ωB97M-V/SMD//B3LYP-D4 with no outer waters predicts that [Ga(OH)2(H2O)4]+ in aqueous media (octahedral, S = 0) has a lowest Wiberg bond order from Ga to hydroxide of 0.65, a highest Wiberg bond order from Ga to hydroxide of 0.66, a lowest Wiberg bond order from Ga to water of 0.31 and a highest Wiberg bond order from Ga to water of 0.32.